Computed values

Task: estimate the HSE06 on r2SCAN+rVV10 geometries result for rocksalt-structured AlN with 8.33% of its cation sites taken by In and 8.33% by La (fully relaxed, single Al40In4La4N48 SQS) (remark: not checked against measurements).
Answer: valence band offset relative to the wurtzite phase (anion-aligned) 0.11 eV and ΔCBM vs. wurtzite, anion alignment 0.23 eV

Task: estimate the LAK on r2SCAN geometries result for an In atom (bonded to 5 O and 1 H; to 6 O without the defect; 2.30 Å from the defect) at an O vacancy holding two H (charge +2; as one H on metal and a hydroxyl; the missing O was bonded to 2 In and 2 Ga; nearest metals Ga at 1.9 Å, In at 2.2 Å, In at 2.3 Å, Ga at 3.3 Å and Ga at 3.5 Å) in amorphous In-Ga oxide (In:Ga = 2:1) (remark: such values missed their lab check, which had only other elements; a learned potential made the glass).
Answer: ¹¹⁵In quadrupolar coupling constant C_Q 364 MHz

Task: estimate the HSE06 ΔSCF on r2SCAN+rVV10 geometries result for a C atom (in C12H29N3Ta; bonded to 3 H and C; one of 7 alike) of the adsorbed product of the step O-H* + Ta(NtBu)(NEt2)3 → O-Ta(NtBu)(NEt2)2* + HNEt2 on hydroxylated monoclinic HfO2(-111), with 2.3 terminal OH and 2.3 bridging OH per nm² (coverage 0.76 per nm²) (remark: not checked against measurements; the product may have lower forms).
Answer: core-level C 1s binding-energy shift (relative to C bonded to 3 H and C in gaseous Ta(NtBu)(NEt2)3, C-C 1.53 Å) 0.23 eV

Task: estimate the PBEsol on HSE06 geometries result for interstitial H (charge 0; spin moment 1 μB; 0.6 Å into the amorphous SiO2 from the interface; nearest its centre are H at 0.0 Å, Si at 1.5 Å and O at 2.5 Å) in a stack of SiO2 on the (001) surface of Si0.5Ge0.5 constrained in plane to the silicon lattice (remark: atoms' shifts narrowly missed their lab check; one small model of the interface; the alloy is an ordered stand-in; includes a wider rearrangement of the stack).
Answer: defect-induced initial-state O 1s core-level shift for one atom 3.6 Å from the defect center 0.02 eV and defect-induced initial-state Si 2p core-level shift for one atom 3.6 Å from the defect center 0.07 eV